Simulation summary

Q: What does rev-vdW-DF2 give for CCCCC adsorbed on Ru(0001)?
A: The nearest surface Ru distance from adsorbate C is 2.07 Å and the intra-adsorbate C–C bond length is 1.37 Å.